DFT results

r²SCAN gives Au₃AgIn₅ in #119 a density of states within about 0.2 eV of the Fermi level of 0.324 states/eV per atom. HSE06 gives TiMoTaO6 in P-31c (+1.5% uniaxial strain along [11-20]) a net moment of 0.33 μB/atom. HSE06 predicts that TaNiGa in #189 has a density of states within about 0.2 eV of the Fermi level of 0.231 states/eV per atom. rVV10 predicts that Zr5PbSe8 in C2/m has a volume of 24.4 Å³/atom.